- N on O's site in amorphous In-Zn oxide (In:Zn = 5:1), mean over sites: HSE06 (remark: a learned potential made the glass; not checked against measurements, and a related check on crystals missed; a single hole may be bound too weakly) donor ionization energy (+/0) 0.07 eV, (0/−) charge transition level below the CBM 0.22 eV
- a-InGaZnO (In:Ga:Zn = 1:1:2) with one O atom replaced by Cl, mean over sites: HISS (remark: a learned potential made the glass; not checked against measurements; some of its traps are shallow in r2SCAN, and may ionise in a larger cell) (+/−) charge transition level below the CBM -0.68 eV
- vacant O site in amorphous In–Ga oxide (In:Ga = 1:5), 180-atom sample no. 7: HISS (remark: a learned potential made the glass; not checked against measurements) defect level +2/0 below EC (positive = below the CBM), with each charge state at its minimum-energy site 0.26 eV
- interstitial O in amorphous In-Ga-Zn-O with an In:Ga:Zn atomic ratio of 2:1:2, at a site where it rests at charge 0 as a peroxide ion, with O bonded to Zn at 2.10 Å, In at 2.20 Å, In at 2.23 Å, and O bonded to In at 2.30 Å, In at 2.41 Å, In at 2.44 Å: HSE06 (relaxed in HSE06) (remark: a learned potential made the glass; not checked against measurements, and a related check on crystals missed; one site in one model) (0/−) charge transition level below the CBM 0.58 eV, (−/2−) charge transition level below the CBM 1.31 eV, (0/2−) charge transition level above the VBM 1.51 eV, acceptor ionization energy (0/−) 1.87 eV, (−/2−) charge transition level above the VBM 1.14 eV